Simulation summary

derived from AMSET without the carriers' screening of phonons (r2SCAN's bands fitted to HSE06's, with spin-orbit coupling), and from the phonons' Boltzmann equation (r2SCAN) gives Cu2CdGeSeS3 (Cm) a ZT_max (n-type, T = 600 K, κ_ph scaled from 300 K) of 0.186. derived from AMSET without the carriers' screening of phonons (r2SCAN's bands fitted to HSE06's, with spin-orbit coupling), and from the phonons' Boltzmann equation (r2SCAN+rVV10) gives zincblende CdSe (F-43m) a ZT_max (n-type, T = 600 K, κ_ph scaled from 300 K) of 0.082. derived from AMSET without the carriers' screening of phonons (r2SCAN's bands fitted to HSE06's, with spin-orbit coupling), and from the phonons' Boltzmann equation (r2SCAN) gives tetragonal Cd2SiS4 (I-4) (temperature: 300) a ZT_max (n-type, T = 600 K, κ_ph scaled from 300 K) of 0.076. derived from AMSET without the carriers' screening of phonons (r2SCAN's bands fitted to HSE06's, with spin-orbit coupling), and from the phonons' Boltzmann equation (r2SCAN+rVV10) gives imiterite Ag2HgS2 a ZT_max (n-type, T = 600 K, κ_ph scaled from 300 K) of 0.576.